First-principles data

With r2SCAN+D4, we obtain for the (010) surface of P4O3S6 (P21/m) a surface energy σ of 0.11 J/m2.
Calculations on the (001) surface of Ca3NBr3 (P21/m) with r2SCAN+rVV10 yield a surface energy σ of 0.21 J/m2.